As4H10MgO16 (P-1) by r2SCAN+rVV10 shifted to the HSE06 gap -> refractive index at 589 nm at 42° to the c axis 1.59, refractive index for 589 nm light polarised at an angle of 28° to the b-axis 1.63, refractive index n at 34° from [100] (λ = 589 nm) 1.66
HgNa2Se4Sn (I-4) by r2SCAN+rVV10 shifted to the HSE06 gap -> ordinary-ray index of refraction at a wavelength of 589 nm 2.68, refractive index for 589 nm light polarised parallel to the c-axis 2.69
C2H4BrN3 (P21/c) by r2SCAN+rVV10 shifted to the HSE06 gap -> refractive index n at 45° from [100] (λ = 589 nm) 1.62, refractive index n along [010] at λ = 589 nm 1.73, refractive index at 589 nm at 30° to the c axis 1.84
Mg5Al(OH)13·4H2O (P1) by r2SCAN+rVV10 shifted to the HSE06 gap -> refractive index n at 3° from [100] (λ = 589 nm) 1.49, principal refractive index at 589 nm (axis nearly normal to the ab plane) 1.50, refractive index at 589 nm nearly normal to the ac plane 1.52
F12KSc3Tl2 (R-3m) by r2SCAN shifted to the HSE06 gap -> ordinary-ray index of refraction at a wavelength of 589 nm 1.56, refractive index for 589 nm light polarised parallel to the c-axis 1.61
At2Ca (P-3m1) by r2SCAN shifted to the HSE06 gap with spin–orbit coupling -> ordinary-ray index of refraction at a wavelength of 589 nm 2.29, refractive index for 589 nm light polarised parallel to the c-axis 2.25
LiNd5S8 (I-4) by r2SCAN shifted to the HSE06 gap -> ordinary-ray index of refraction at a wavelength of 589 nm 2.82, refractive index for 589 nm light polarised parallel to the c-axis 2.85
AgAlSTe (Cc) by r2SCAN+rVV10 shifted to the HSE06 gap -> refractive index for 589 nm light polarised parallel to the c-axis 2.66, refractive index n along [010] at λ = 589 nm 2.75, RI (589 nm, ⊥ bc plane) 2.78
CoMoO3(SeO3)·H2O (P-1) by r2SCAN+U shifted to the HSE06 gap -> refractive index n at 45° from [100] (λ = 589 nm) 2.01, refractive index at 589 nm at 51° to the c axis 2.18, refractive index for 589 nm light polarised at an angle of 40° to the b-axis 2.28
CaLu2O4 (Cmcm) by r2SCAN shifted to the HSE06 gap -> refractive index along the a axis at 589 nm 2.00, refractive index n along [010] at λ = 589 nm 1.98, refractive index for 589 nm light polarised parallel to the c-axis 1.92
F4KSb (Pmmn) by r2SCAN shifted to the HSE06 gap -> refractive index along the a axis at 589 nm 1.60, refractive index n along [010] at λ = 589 nm 1.60, refractive index for 589 nm light polarised parallel to the c-axis 1.58
AgNpO6Sr2 (C2/m) by r2SCAN shifted to the HSE06 gap -> index of refraction at 589 nm approximately perpendicular to the bc-plane 2.15, refractive index n along [010] at λ = 589 nm 2.57, refractive index at 589 nm at 3° to the c axis 2.65
Ba3H12Ir2 (P-3m1) by r2SCAN shifted to the HSE06 gap with spin–orbit coupling -> ordinary-ray index of refraction at a wavelength of 589 nm 2.05, refractive index for 589 nm light polarised parallel to the c-axis 2.03
CuSiO3·H2O (R-3) by r2SCAN shifted to the HSE06 gap -> ordinary-ray index of refraction at a wavelength of 589 nm 1.64, refractive index for 589 nm light polarised parallel to the c-axis 1.70
CdCuF4 (I4/mcm) by r2SCAN shifted to the HSE06 gap -> ordinary-ray index of refraction at a wavelength of 589 nm 1.55, refractive index for 589 nm light polarised parallel to the c-axis 1.58
MnN3Sr2 (P-1) by r2SCAN shifted to the HSE06 gap -> refractive index n at 9° from [100] (λ = 589 nm) 2.47, refractive index for 589 nm light polarised at an angle of 42° to the b-axis 3.11, refractive index at 589 nm at 50° to the c axis 3.23
beta-B4O7Zn by r2SCAN shifted to the HSE06 gap -> refractive index along the a axis at 589 nm 1.72, refractive index n along [010] at λ = 589 nm 1.73, refractive index for 589 nm light polarised parallel to the c-axis 1.74
Br4F2NpRb2 (C2/m) by r2SCAN+rVV10 shifted to the HSE06 gap -> refractive index at 589 nm at 50° to the c axis 1.68, refractive index n at 38° from [100] (λ = 589 nm) 1.79, refractive index n along [010] at λ = 589 nm 1.81
Ag2BaS4Si (I222) by r2SCAN shifted to the HSE06 gap -> refractive index along the a axis at 589 nm 2.53, refractive index n along [010] at λ = 589 nm 2.52, refractive index for 589 nm light polarised parallel to the c-axis 2.39
F9Fr3Hg2 (P-3m1) by r2SCAN shifted to the HSE06 gap -> ordinary-ray index of refraction at a wavelength of 589 nm 0.53, refractive index for 589 nm light polarised parallel to the c-axis 0.74
AlO12Pu3Rb2 (R-3m) by r2SCAN shifted to the HSE06 gap -> ordinary-ray index of refraction at a wavelength of 589 nm 2.54, refractive index for 589 nm light polarised parallel to the c-axis 2.22
Mg2RaSb2 (P-3m1) by r2SCAN+rVV10 shifted to the HSE06 gap -> ordinary-ray index of refraction at a wavelength of 589 nm 3.96, refractive index for 589 nm light polarised parallel to the c-axis 4.32
BaErN4Re (P21/m) by r2SCAN shifted to the HSE06 gap -> refractive index n along [010] at λ = 589 nm 2.41, index of refraction at 589 nm for light polarized perpendicular to the ab-plane 2.46, refractive index along the a axis at 589 nm 2.56
C6H6N4S2 (P21/c) by r2SCAN+rVV10 shifted to the HSE06 gap -> index of refraction at 589 nm approximately perpendicular to the bc-plane 1.84, refractive index n along [010] at λ = 589 nm 1.93, refractive index at 589 nm at 4° to the c axis 2.39
BeCeN4Sc2 (Cmcm) by r2SCAN shifted to the HSE06 gap -> refractive index along the a axis at 589 nm 4.04, refractive index n along [010] at λ = 589 nm 4.13, refractive index for 589 nm light polarised parallel to the c-axis 4.02
BaLaTcN4 (P21/m) by r2SCAN shifted to the HSE06 gap -> refractive index n along [010] at λ = 589 nm 2.57, principal refractive index at 589 nm (axis nearly normal to the ab plane) 2.57, refractive index n at 7° from [100] (λ = 589 nm) 2.71
Na4CdUO6 (C2/m) by r2SCAN shifted to the HSE06 gap -> refractive index n along [010] at λ = 589 nm 1.87, principal refractive index at 589 nm (axis nearly normal to the ab plane) 1.95, refractive index n at 4° from [100] (λ = 589 nm) 1.95
LiVO(CO3) (P21/c) by r2SCAN+U shifted to the HSE06 gap -> refractive index n at 28° from [100] (λ = 589 nm) 1.87, refractive index n along [010] at λ = 589 nm 1.89, refractive index at 589 nm at 29° to the c axis 1.98
P5Re2 (P-1) by r2SCAN shifted to the HSE06 gap -> refractive index at 589 nm at 23° to the c axis 4.41, refractive index n at 8° from [100] (λ = 589 nm) 4.60, refractive index for 589 nm light polarised at an angle of 33° to the b-axis 4.64
CaMo2O10P2 (C2/c) by r2SCAN+U shifted to the HSE06 gap -> refractive index n at 3° from [100] (λ = 589 nm) 1.87, refractive index n along [010] at λ = 589 nm 1.49, principal refractive index at 589 nm (axis nearly normal to the ab plane) 1.92
Cl2O6Te2Zn3 (C2/m) by r2SCAN+rVV10 shifted to the HSE06 gap -> refractive index at 589 nm at 41° to the c axis 1.88, refractive index n along [010] at λ = 589 nm 1.98, refractive index n at 22° from [100] (λ = 589 nm) 2.02
Cl8K2U (C2/m) by r2SCAN+rVV10 shifted to the HSE06 gap -> refractive index n along [010] at λ = 589 nm 1.63, refractive index n at 5° from [100] (λ = 589 nm) 1.71, principal refractive index at 589 nm (axis nearly normal to the ab plane) 2.04